| Compound | Symmetry | Case | Functional | Result |
|---|---|---|---|---|
| Y3AlTe4Se2 | Cmc21 | temperature: 900, bands: hse06, carriers: holes, doping: 19 | AMSET without the carriers' screening of phonons (r2SCAN's bands fitted to HSE06's, with spin-orbit coupling) | p-type carrier mobility at 900 K computed with AMSET 14 cm² V⁻¹ s⁻¹; second-best-axis μ_p at 900 K computed with AMSET 7 cm² V⁻¹ s⁻¹; relative contribution of polar optical phonons to hole scattering in the pure crystal at 900 K 91 %; polar optical phonon scattering rate of holes in the pure crystal at 900 K 232.7 per ps; AMSET carrier mobility at a p-type doping level of 10¹⁹ cm⁻³ and T = 900 K 13 cm² V⁻¹ s⁻¹; AMSET electrical conductivity at 900 K for a hole concentration of 10¹⁹ cm⁻³ 20 S/cm |
| Li2HfTiRhIrGeSi | R3m | temperature: 900, bands: hse06, carriers: holes, doping: 19 | AMSET without the carriers' screening of phonons (r2SCAN's bands fitted to HSE06's, with spin-orbit coupling) | p-type carrier mobility at 900 K computed with AMSET 7 cm² V⁻¹ s⁻¹; second-best-axis μ_p at 900 K computed with AMSET 7 cm² V⁻¹ s⁻¹; relative contribution of polar optical phonons to hole scattering in the pure crystal at 900 K 92 %; polar optical phonon scattering rate of holes in the pure crystal at 900 K 155.4 per ps; AMSET carrier mobility at a p-type doping level of 10¹⁹ cm⁻³ and T = 900 K 7 cm² V⁻¹ s⁻¹; AMSET electrical conductivity at 900 K for a hole concentration of 10¹⁹ cm⁻³ 11 S/cm |
| anti-bixbyite magnesium nitride | - | - | AMSET without the carriers' screening of phonons (r2SCAN's bands fitted to HSE06's, with spin-orbit coupling) | p-type carrier mobility at 900 K computed with AMSET 1 cm² V⁻¹ s⁻¹; AMSET power factor S²σ at optimal hole doping at 900 K 6.0 μW/(cm K²); thermoelectric power from AMSET for 10¹⁹ holes/cm³ at 900 K 652 μV K⁻¹; maximum p-type thermoelectric figure of merit at 900 K (assumed κ_L) 0.50; second-best-axis μ_p at 900 K computed with AMSET 1 cm² V⁻¹ s⁻¹; polar optical phonon scattering rate of holes in the pure crystal at 900 K 263.7 per ps |
| Au4SiSe4 | I-42m, No. 121 | temperature: 900, bands: hse06, carriers: holes, doping: 19 | AMSET without the carriers' screening of phonons (r2SCAN's bands fitted to HSE06's, with spin-orbit coupling) | p-type carrier mobility at 900 K computed with AMSET 14 cm² V⁻¹ s⁻¹; second-best-axis μ_p at 900 K computed with AMSET 17 cm² V⁻¹ s⁻¹; relative contribution of polar optical phonons to hole scattering in the pure crystal at 900 K 79 %; polar optical phonon scattering rate of holes in the pure crystal at 900 K 84.6 per ps; AMSET carrier mobility at a p-type doping level of 10¹⁹ cm⁻³ and T = 900 K 11 cm² V⁻¹ s⁻¹; AMSET electrical conductivity at 900 K for a hole concentration of 10¹⁹ cm⁻³ 18 S/cm |
| TlCu3S2 | Pbcn | - | AMSET without the carriers' screening of phonons (r2SCAN's bands fitted to HSE06's, with spin-orbit coupling) | p-type carrier mobility at 900 K computed with AMSET 5 cm² V⁻¹ s⁻¹; AMSET power factor S²σ at optimal hole doping at 900 K 11.0 μW/(cm K²); thermoelectric power from AMSET for 10¹⁹ holes/cm³ at 900 K 431 μV K⁻¹; maximum p-type thermoelectric figure of merit at 900 K (assumed κ_L) 0.60; second-best-axis μ_p at 900 K computed with AMSET 4 cm² V⁻¹ s⁻¹; polar optical phonon scattering rate of holes in the pure crystal at 900 K 313.8 per ps |
| full-Heusler TiFe2Si | - | temperature: 900, bands: hse06, carriers: holes, doping: 19 | AMSET without the carriers' screening of phonons (r2SCAN's bands fitted to HSE06's, with spin-orbit coupling) | p-type carrier mobility at 900 K computed with AMSET 35 cm² V⁻¹ s⁻¹; second-best-axis μ_p at 900 K computed with AMSET 35 cm² V⁻¹ s⁻¹; relative contribution of polar optical phonons to hole scattering in the pure crystal at 900 K 94 %; polar optical phonon scattering rate of holes in the pure crystal at 900 K 65.3 per ps; AMSET carrier mobility at a p-type doping level of 10¹⁹ cm⁻³ and T = 900 K 34 cm² V⁻¹ s⁻¹; AMSET electrical conductivity at 900 K for a hole concentration of 10¹⁹ cm⁻³ 54 S/cm |
| Al2Ca3As4 | C2/c, No. 15 | - | AMSET without the carriers' screening of phonons (r2SCAN's bands fitted to HSE06's, with spin-orbit coupling) | p-type carrier mobility at 900 K computed with AMSET 15 cm² V⁻¹ s⁻¹; AMSET power factor S²σ at optimal hole doping at 900 K 4.2 μW/(cm K²); thermoelectric power from AMSET for 10¹⁹ holes/cm³ at 900 K 322 μV K⁻¹; maximum p-type thermoelectric figure of merit at 900 K (assumed κ_L) 0.31; second-best-axis μ_p at 900 K computed with AMSET 10 cm² V⁻¹ s⁻¹; polar optical phonon scattering rate of holes in the pure crystal at 900 K 251.2 per ps |
| cubic barium stannate | - | - | AMSET without the carriers' screening of phonons (r2SCAN's bands fitted to HSE06's, with spin-orbit coupling) | p-type carrier mobility at 900 K computed with AMSET 1 cm² V⁻¹ s⁻¹; AMSET power factor S²σ at optimal hole doping at 900 K 6.1 μW/(cm K²); thermoelectric power from AMSET for 10¹⁹ holes/cm³ at 900 K 646 μV K⁻¹; maximum p-type thermoelectric figure of merit at 900 K (assumed κ_L) 0.48; second-best-axis μ_p at 900 K computed with AMSET 1 cm² V⁻¹ s⁻¹; polar optical phonon scattering rate of holes in the pure crystal at 900 K 1173.7 per ps |
| ZnTl2SiTe4 | I-42m, No. 121 | temperature: 900, bands: hse06, carriers: holes, doping: 19 | AMSET without the carriers' screening of phonons (r2SCAN's bands fitted to HSE06's, with spin-orbit coupling) | p-type carrier mobility at 900 K computed with AMSET 3 cm² V⁻¹ s⁻¹; second-best-axis μ_p at 900 K computed with AMSET 3 cm² V⁻¹ s⁻¹; relative contribution of polar optical phonons to hole scattering in the pure crystal at 900 K 96 %; polar optical phonon scattering rate of holes in the pure crystal at 900 K 563.9 per ps; AMSET carrier mobility at a p-type doping level of 10¹⁹ cm⁻³ and T = 900 K 3 cm² V⁻¹ s⁻¹; AMSET electrical conductivity at 900 K for a hole concentration of 10¹⁹ cm⁻³ 5 S/cm |
| tin disulfide | Fd-3m, No. 227 | - | AMSET without the carriers' screening of phonons (r2SCAN's bands fitted to HSE06's, with spin-orbit coupling) | p-type carrier mobility at 900 K computed with AMSET 2 cm² V⁻¹ s⁻¹; AMSET power factor S²σ at optimal hole doping at 900 K 17.1 μW/(cm K²); thermoelectric power from AMSET for 10¹⁹ holes/cm³ at 900 K 661 μV K⁻¹; maximum p-type thermoelectric figure of merit at 900 K (assumed κ_L) 1.16; second-best-axis μ_p at 900 K computed with AMSET 2 cm² V⁻¹ s⁻¹; polar optical phonon scattering rate of holes in the pure crystal at 900 K 591.9 per ps |
| IrRh3S6 | P-1, No. 2 | temperature: 900, bands: hse06, carriers: holes, doping: 19 | AMSET without the carriers' screening of phonons (r2SCAN's bands fitted to HSE06's, with spin-orbit coupling) | p-type carrier mobility at 900 K computed with AMSET 65 cm² V⁻¹ s⁻¹; second-best-axis μ_p at 900 K computed with AMSET 52 cm² V⁻¹ s⁻¹; relative contribution of polar optical phonons to hole scattering in the pure crystal at 900 K 78 %; polar optical phonon scattering rate of holes in the pure crystal at 900 K 19.5 per ps; AMSET carrier mobility at a p-type doping level of 10¹⁹ cm⁻³ and T = 900 K 48 cm² V⁻¹ s⁻¹; AMSET electrical conductivity at 900 K for a hole concentration of 10¹⁹ cm⁻³ 77 S/cm |
| BeAg2GeO4 | I-4, No. 82 | - | AMSET without the carriers' screening of phonons (r2SCAN's bands fitted to HSE06's, with spin-orbit coupling) | p-type carrier mobility at 900 K computed with AMSET 0.0 cm² V⁻¹ s⁻¹; AMSET power factor S²σ at optimal hole doping at 900 K 1.9 μW/(cm K²); thermoelectric power from AMSET for 10¹⁹ holes/cm³ at 900 K 664 μV K⁻¹; maximum p-type thermoelectric figure of merit at 900 K (assumed κ_L) 0.17; second-best-axis μ_p at 900 K computed with AMSET 0.0 cm² V⁻¹ s⁻¹; polar optical phonon scattering rate of holes in the pure crystal at 900 K 1470.5 per ps |
| ZnSb2O4 | P42/mbc | temperature: 900, carriers: holes, doping: 19 | AMSET, without screening, in r2SCAN with spin-orbit coupling | p-type carrier mobility at 900 K computed with AMSET 1 cm² V⁻¹ s⁻¹; thermoelectric power from AMSET for 10¹⁹ holes/cm³ at 900 K 610 μV K⁻¹; AMSET power factor S²σ at optimal hole doping at 900 K 3.4 μW/(cm K²) |
| AgYSe2 | P3m1, No. 156 | temperature: 900, bands: hse06, carriers: holes, doping: 19 | AMSET without the carriers' screening of phonons (r2SCAN's bands fitted to HSE06's, with spin-orbit coupling) | p-type carrier mobility at 900 K computed with AMSET 5 cm² V⁻¹ s⁻¹; second-best-axis μ_p at 900 K computed with AMSET 4 cm² V⁻¹ s⁻¹; relative contribution of polar optical phonons to hole scattering in the pure crystal at 900 K 94 %; polar optical phonon scattering rate of holes in the pure crystal at 900 K 360.7 per ps; AMSET carrier mobility at a p-type doping level of 10¹⁹ cm⁻³ and T = 900 K 5 cm² V⁻¹ s⁻¹; AMSET electrical conductivity at 900 K for a hole concentration of 10¹⁹ cm⁻³ 8 S/cm |
| AlCa3Sb3 | Pnma, No. 62 | - | AMSET without the carriers' screening of phonons (r2SCAN's bands fitted to HSE06's, with spin-orbit coupling) | p-type carrier mobility at 900 K computed with AMSET 18 cm² V⁻¹ s⁻¹; AMSET power factor S²σ at optimal hole doping at 900 K 5.8 μW/(cm K²); thermoelectric power from AMSET for 10¹⁹ holes/cm³ at 900 K 312 μV K⁻¹; maximum p-type thermoelectric figure of merit at 900 K (assumed κ_L) 0.41; second-best-axis μ_p at 900 K computed with AMSET 21 cm² V⁻¹ s⁻¹; polar optical phonon scattering rate of holes in the pure crystal at 900 K 179.3 per ps |
| silicon carbide | R-3m, No. 166 | temperature: 900, bands: hse06, carriers: holes, doping: 19 | AMSET without the carriers' screening of phonons (r2SCAN's bands fitted to HSE06's, with spin-orbit coupling) | p-type carrier mobility at 900 K computed with AMSET 72 cm² V⁻¹ s⁻¹; second-best-axis μ_p at 900 K computed with AMSET 76 cm² V⁻¹ s⁻¹; relative contribution of polar optical phonons to hole scattering in the pure crystal at 900 K 84 %; polar optical phonon scattering rate of holes in the pure crystal at 900 K 58.1 per ps; AMSET carrier mobility at a p-type doping level of 10¹⁹ cm⁻³ and T = 900 K 51 cm² V⁻¹ s⁻¹; AMSET electrical conductivity at 900 K for a hole concentration of 10¹⁹ cm⁻³ 82 S/cm |
| CdNaSb | Pnma, No. 62 | temperature: 900, bands: hse06, carriers: holes, doping: 19 | AMSET without the carriers' screening of phonons (r2SCAN's bands fitted to HSE06's, with spin-orbit coupling) | p-type carrier mobility at 900 K computed with AMSET 18 cm² V⁻¹ s⁻¹; second-best-axis μ_p at 900 K computed with AMSET 17 cm² V⁻¹ s⁻¹; relative contribution of polar optical phonons to hole scattering in the pure crystal at 900 K 95 %; polar optical phonon scattering rate of holes in the pure crystal at 900 K 159.9 per ps; AMSET carrier mobility at a p-type doping level of 10¹⁹ cm⁻³ and T = 900 K 17 cm² V⁻¹ s⁻¹; AMSET electrical conductivity at 900 K for a hole concentration of 10¹⁹ cm⁻³ 34 S/cm |
| ZnAlSbTe | R3m | - | AMSET without the carriers' screening of phonons (r2SCAN's bands fitted to HSE06's, with spin-orbit coupling) | p-type carrier mobility at 900 K computed with AMSET 39 cm² V⁻¹ s⁻¹; AMSET power factor S²σ at optimal hole doping at 900 K 22.5 μW/(cm K²); thermoelectric power from AMSET for 10¹⁹ holes/cm³ at 900 K 400 μV K⁻¹; maximum p-type thermoelectric figure of merit at 900 K (assumed κ_L) 1.07; second-best-axis μ_p at 900 K computed with AMSET 45 cm² V⁻¹ s⁻¹; polar optical phonon scattering rate of holes in the pure crystal at 900 K 78.8 per ps |
| Cu2SiTe3 | Cmc21, No. 36 | temperature: 900, bands: hse06, carriers: holes, doping: 19 | AMSET without the carriers' screening of phonons (r2SCAN's bands fitted to HSE06's, with spin-orbit coupling) | p-type carrier mobility at 900 K computed with AMSET 85 cm² V⁻¹ s⁻¹; second-best-axis μ_p at 900 K computed with AMSET 94 cm² V⁻¹ s⁻¹; relative contribution of polar optical phonons to hole scattering in the pure crystal at 900 K 85 %; polar optical phonon scattering rate of holes in the pure crystal at 900 K 28.7 per ps; AMSET carrier mobility at a p-type doping level of 10¹⁹ cm⁻³ and T = 900 K 61 cm² V⁻¹ s⁻¹; AMSET electrical conductivity at 900 K for a hole concentration of 10¹⁹ cm⁻³ 99 S/cm |
| ordered PtSn0.5Si0.5Se | P21, No. 4 | temperature: 900, bands: hse06, carriers: holes, doping: 19 | AMSET without the carriers' screening of phonons (r2SCAN's bands fitted to HSE06's, with spin-orbit coupling) | p-type carrier mobility at 900 K computed with AMSET 66 cm² V⁻¹ s⁻¹; second-best-axis μ_p at 900 K computed with AMSET 48 cm² V⁻¹ s⁻¹; relative contribution of polar optical phonons to hole scattering in the pure crystal at 900 K 89 %; polar optical phonon scattering rate of holes in the pure crystal at 900 K 49.8 per ps; AMSET carrier mobility at a p-type doping level of 10¹⁹ cm⁻³ and T = 900 K 57 cm² V⁻¹ s⁻¹; AMSET electrical conductivity at 900 K for a hole concentration of 10¹⁹ cm⁻³ 92 S/cm |
| MgAg2GeTe4 | I-4, No. 82 | - | AMSET without the carriers' screening of phonons (r2SCAN's bands fitted to HSE06's, with spin-orbit coupling) | p-type carrier mobility at 900 K computed with AMSET 25 cm² V⁻¹ s⁻¹; AMSET power factor S²σ at optimal hole doping at 900 K 20.1 μW/(cm K²); thermoelectric power from AMSET for 10¹⁹ holes/cm³ at 900 K 439 μV K⁻¹; second-best-axis μ_p at 900 K computed with AMSET 24 cm² V⁻¹ s⁻¹; polar optical phonon scattering rate of holes in the pure crystal at 900 K 86.3 per ps; relative contribution of polar optical phonons to hole scattering in the pure crystal at 900 K 88 % |
| AlLa3Te6 | Cmc21, No. 36 | temperature: 900, carriers: holes, doping: 19 | AMSET, without screening, in r2SCAN with spin-orbit coupling | p-type carrier mobility at 900 K computed with AMSET 2 cm² V⁻¹ s⁻¹; thermoelectric power from AMSET for 10¹⁹ holes/cm³ at 900 K 499 μV K⁻¹; AMSET power factor S²σ at optimal hole doping at 900 K 2.7 μW/(cm K²) |
| ordered Mg0.375Cd0.625Sb | P1, No. 1 | temperature: 900, bands: hse06, carriers: holes, doping: 19 | AMSET without the carriers' screening of phonons (r2SCAN's bands fitted to HSE06's, with spin-orbit coupling) | p-type carrier mobility at 900 K computed with AMSET 46 cm² V⁻¹ s⁻¹; second-best-axis μ_p at 900 K computed with AMSET 36 cm² V⁻¹ s⁻¹; relative contribution of polar optical phonons to hole scattering in the pure crystal at 900 K 97 %; polar optical phonon scattering rate of holes in the pure crystal at 900 K 86.6 per ps; AMSET carrier mobility at a p-type doping level of 10¹⁹ cm⁻³ and T = 900 K 42 cm² V⁻¹ s⁻¹; AMSET electrical conductivity at 900 K for a hole concentration of 10¹⁹ cm⁻³ 68 S/cm |
| Au3CsS2 | P-3m1, No. 164 | temperature: 900, bands: hse06, carriers: holes, doping: 19 | AMSET without the carriers' screening of phonons (r2SCAN's bands fitted to HSE06's, with spin-orbit coupling) | p-type carrier mobility at 900 K computed with AMSET 3 cm² V⁻¹ s⁻¹; second-best-axis μ_p at 900 K computed with AMSET 4 cm² V⁻¹ s⁻¹; relative contribution of polar optical phonons to hole scattering in the pure crystal at 900 K 87 %; polar optical phonon scattering rate of holes in the pure crystal at 900 K 651.5 per ps; AMSET carrier mobility at a p-type doping level of 10¹⁹ cm⁻³ and T = 900 K 3 cm² V⁻¹ s⁻¹; AMSET electrical conductivity at 900 K for a hole concentration of 10¹⁹ cm⁻³ 5 S/cm |
| Bi2AsS2 | C2/m, No. 12 | - | AMSET without the carriers' screening of phonons (r2SCAN's bands fitted to HSE06's, with spin-orbit coupling) | p-type carrier mobility at 900 K computed with AMSET 27 cm² V⁻¹ s⁻¹; AMSET power factor S²σ at optimal hole doping at 900 K 4.7 μW/(cm K²); thermoelectric power from AMSET for 10¹⁹ holes/cm³ at 900 K 32 μV K⁻¹; maximum p-type thermoelectric figure of merit at 900 K (assumed κ_L) 0.23; second-best-axis μ_p at 900 K computed with AMSET 28 cm² V⁻¹ s⁻¹; polar optical phonon scattering rate of holes in the pure crystal at 900 K 166.9 per ps |
| BiBa3N | P63/mmc, No. 194 | temperature: 900, bands: hse06, carriers: holes, doping: 19 | AMSET without the carriers' screening of phonons (r2SCAN's bands fitted to HSE06's, with spin-orbit coupling) | p-type carrier mobility at 900 K computed with AMSET 14 cm² V⁻¹ s⁻¹; second-best-axis μ_p at 900 K computed with AMSET 17 cm² V⁻¹ s⁻¹; relative contribution of polar optical phonons to hole scattering in the pure crystal at 900 K 98 %; polar optical phonon scattering rate of holes in the pure crystal at 900 K 288.4 per ps; AMSET carrier mobility at a p-type doping level of 10¹⁹ cm⁻³ and T = 900 K 14 cm² V⁻¹ s⁻¹; AMSET electrical conductivity at 900 K for a hole concentration of 10¹⁹ cm⁻³ 22 S/cm |
| CdYSbTe | P3m1, No. 156 | temperature: 900, bands: hse06, carriers: holes, doping: 19 | AMSET without the carriers' screening of phonons (r2SCAN's bands fitted to HSE06's, with spin-orbit coupling) | p-type carrier mobility at 900 K computed with AMSET 33 cm² V⁻¹ s⁻¹; second-best-axis μ_p at 900 K computed with AMSET 38 cm² V⁻¹ s⁻¹; relative contribution of polar optical phonons to hole scattering in the pure crystal at 900 K 95 %; polar optical phonon scattering rate of holes in the pure crystal at 900 K 137.3 per ps; AMSET carrier mobility at a p-type doping level of 10¹⁹ cm⁻³ and T = 900 K 30 cm² V⁻¹ s⁻¹; AMSET electrical conductivity at 900 K for a hole concentration of 10¹⁹ cm⁻³ 48 S/cm |
| Cd2Te3O8 | C2/c, No. 15 | temperature: 900, bands: hse06, carriers: holes, doping: 19 | AMSET without the carriers' screening of phonons (r2SCAN's bands fitted to HSE06's, with spin-orbit coupling) | p-type carrier mobility at 900 K computed with AMSET 0.0 cm² V⁻¹ s⁻¹; second-best-axis μ_p at 900 K computed with AMSET 0.0 cm² V⁻¹ s⁻¹; relative contribution of polar optical phonons to hole scattering in the pure crystal at 900 K 95 %; polar optical phonon scattering rate of holes in the pure crystal at 900 K 1540.4 per ps; AMSET carrier mobility at a p-type doping level of 10¹⁹ cm⁻³ and T = 900 K 0.0 cm² V⁻¹ s⁻¹; AMSET electrical conductivity at 900 K for a hole concentration of 10¹⁹ cm⁻³ 0.00 S/cm |
| ordered Sn0.5Ge0.5Se2 | P4122, No. 91 | temperature: 900, bands: hse06, carriers: holes, doping: 19 | AMSET without the carriers' screening of phonons (r2SCAN's bands fitted to HSE06's, with spin-orbit coupling) | p-type carrier mobility at 900 K computed with AMSET 3 cm² V⁻¹ s⁻¹; second-best-axis μ_p at 900 K computed with AMSET 3 cm² V⁻¹ s⁻¹; relative contribution of polar optical phonons to hole scattering in the pure crystal at 900 K 90 %; polar optical phonon scattering rate of holes in the pure crystal at 900 K 337.4 per ps; AMSET carrier mobility at a p-type doping level of 10¹⁹ cm⁻³ and T = 900 K 3 cm² V⁻¹ s⁻¹; AMSET electrical conductivity at 900 K for a hole concentration of 10¹⁹ cm⁻³ 29 S/cm |
| CdSb2O4 | P42/mbc, No. 135 | temperature: 900, bands: hse06, carriers: holes, doping: 19 | AMSET without the carriers' screening of phonons (r2SCAN's bands fitted to HSE06's, with spin-orbit coupling) | p-type carrier mobility at 900 K computed with AMSET 1 cm² V⁻¹ s⁻¹; second-best-axis μ_p at 900 K computed with AMSET 1 cm² V⁻¹ s⁻¹; relative contribution of polar optical phonons to hole scattering in the pure crystal at 900 K 98 %; polar optical phonon scattering rate of holes in the pure crystal at 900 K 1066.8 per ps; AMSET carrier mobility at a p-type doping level of 10¹⁹ cm⁻³ and T = 900 K 1 cm² V⁻¹ s⁻¹; AMSET electrical conductivity at 900 K for a hole concentration of 10¹⁹ cm⁻³ 1 S/cm |
| NaSbTeSe | R3m | temperature: 900, bands: hse06, carriers: holes, doping: 19 | AMSET without the carriers' screening of phonons (r2SCAN's bands fitted to HSE06's, with spin-orbit coupling) | p-type carrier mobility at 900 K computed with AMSET 4 cm² V⁻¹ s⁻¹; second-best-axis μ_p at 900 K computed with AMSET 6 cm² V⁻¹ s⁻¹; relative contribution of polar optical phonons to hole scattering in the pure crystal at 900 K 91 %; polar optical phonon scattering rate of holes in the pure crystal at 900 K 442.7 per ps; AMSET carrier mobility at a p-type doping level of 10¹⁹ cm⁻³ and T = 900 K 4 cm² V⁻¹ s⁻¹; AMSET electrical conductivity at 900 K for a hole concentration of 10¹⁹ cm⁻³ 7 S/cm |
| Y3AlPo6 | Cmc21 | temperature: 900, bands: hse06, carriers: holes, doping: 19 | AMSET without the carriers' screening of phonons (r2SCAN's bands fitted to HSE06's, with spin-orbit coupling) | p-type carrier mobility at 900 K computed with AMSET 16 cm² V⁻¹ s⁻¹; second-best-axis μ_p at 900 K computed with AMSET 10 cm² V⁻¹ s⁻¹; relative contribution of polar optical phonons to hole scattering in the pure crystal at 900 K 92 %; polar optical phonon scattering rate of holes in the pure crystal at 900 K 172.3 per ps; AMSET carrier mobility at a p-type doping level of 10¹⁹ cm⁻³ and T = 900 K 15 cm² V⁻¹ s⁻¹; AMSET electrical conductivity at 900 K for a hole concentration of 10¹⁹ cm⁻³ 24 S/cm |